## monoclinic HfO2, C_{O} defect, O site surrounded by 3 Hf atoms averaging 2.08 Å away, m_tot(q = +6) = 0 μB, m_tot(q = +5) = 1 μB
r2SCAN results
remark: it has rearranged away from the named sites; one charge is never the lowest (negative U); an unsure charge correction; this method missed its lab check
(6+/5+) CTL above the VBM: 1.93 eV
(6+/5+) CTL below the CBM: 2.66 eV